DFT results

formula & space group & theory & mean atomic volume [Å^3/atom] \\
\hline
Bi$_{24}$O$_{37}$ & P1, #1 & r2SCAN meta-GGA & 17 \\
Y$_{3}$ZrTiSn$_{3}$ & P$\bar{6}$c2, #188 & r2SCAN meta-GGA & 25 \\